According to r2SCAN, BaFe6Co6Sn6 [P-3] has an energy of formation of 0.04 eV/atom.

At the HSE06 level, zinc aluminum oxide (Zn₅Al₁₈O₃₂) [Cmm2, orthorhombic] shows an energy of formation of -2.87 eV/atom.

At the r2SCAN+rVV10 level, barium yttrium hafnium selenide (BaY₂Hf₄Se₁₂) [C2/m, monoclinic] shows an energy of formation of -1.79 eV/atom.

According to r2SCAN+rVV10, cesium potassium barium oxide (CsKBa₄O₅) [P2/m, monoclinic] has an energy of formation of -2.37 eV/atom.

At the r2SCAN level, MgSO₃ [R-3, rhombohedral] shows an energy of formation of -2.02 eV/atom. Measurements on MgSO3 (phase not stated) find a formation enthalpy of -1007.8 kJ/mol, or -2.089 eV/atom (298 K).

At the r2SCAN level, strontium bismuth oxide (Sr₄Bi₂O) [P2₁/c, monoclinic] shows an energy of formation of -1.67 eV/atom.

According to r2SCAN+rVV10, CsScTe2 [P63/mmc] has an energy of formation of -1.48 eV/atom.

At the r2SCAN level, Ti₂ON [P-62m, hexagonal] shows an energy of formation of -2.24 eV/atom.